We ran r2SCAN on Cs3HSe2O8 (C2/m) and found that its distance to the convex hull is 0.0 meV/atom, its E_coh per atom is 3.68 eV per atom and its calculated density is 4.16 g/cm³. We ran r2SCAN on BaAg3In4 (P4/mmm) and found that its ρλ product along the least favorable axis is 29.6 ×10⁻¹⁶ Ω m². We ran r2SCAN+U on Ba2MnO4 (Pnma) and found that its dE_g/dP is 2.8 meV/GPa, its computed change in band gap per unit volumetric strain is -0.19 eV, its computed rate of change of the minimum vertical gap with the natural logarithm of volume is -0.19 eV, its logarithmic derivative of the magnetic moment with respect to volume is 0.13 and its bulk modulus under hydrostatic loading is 68.6 GPa. When ZrCoAl3 (Pnma) is calculated with r2SCAN, the D(E_F) is 0.59 per eV per atom. We ran r2SCAN+rVV10 on BaV2F12 (C2) and found that its ratio of bulk modulus to shear modulus is 3.60, its longitudinal speed of sound is 2.86 km/s, its shear sound velocity is 1.29 km/s, its mean sound speed is 1.45 km/s, its Debye temperature θ_D is 180 K and its κ_min is 0.52 W m⁻¹ K⁻¹. When BiAuS2 (R-3m) is calculated with r2SCAN+rVV10, the ratio of bulk modulus to shear modulus is 7.78, the longitudinal speed of sound is 3.03 km/s, the shear sound velocity is 1.00 km/s, the mean sound speed is 1.14 km/s, the Debye temperature θ_D is 112 K and the κ_min is 0.30 W m⁻¹ K⁻¹. When Hf2FeCo (Fm-3m) is calculated with r2SCAN, the lightness (L*) is 76, the CIELAB a* is -2, the color parameter b* is 1 and the CIELAB chroma C* is 2. We ran r2SCAN on ZrPdPtAl (F-43m) and found that its ω_p is 4.78 eV, its rms Fermi velocity ⟨v_F²⟩^(1/2) is 5.05 ×10⁵ m/s and its figure of merit ρ_0λ is 11.3 ×10⁻¹⁶ Ω m². When GdNi2Ga3 (P6/mmm) is calculated with r2SCAN, the hyperbolic window width is 0.00 eV and the average interband dielectric loss factor ε″ over the 800–2500 nm band is 19. When BaCaLaBiO6 (P42/nnm) is calculated with r2SCAN, the hole eff. mass (ab plane) is 2.5 m₀ and the hole mass parallel to the c-axis is 18 m₀. We ran r2SCAN on Ca3Ag3AsP2 (P-62m) (remark: metallic, and in good metals electrons carry most of the heat) and found that its ratio of bulk modulus to shear modulus is 1.63, its longitudinal speed of sound is 4.96 km/s, its shear sound velocity is 2.89 km/s, its mean sound speed is 3.20 km/s, its Debye temperature θ_D is 349 K and its κ_min is 0.80 W m⁻¹ K⁻¹. We ran HSE06 on C28H24O4S4 (P-1) and found that its computed smallest valence-to-conduction band separation at the same k-point is 3.92 eV and its computed E_g^SOC is 3.90 eV.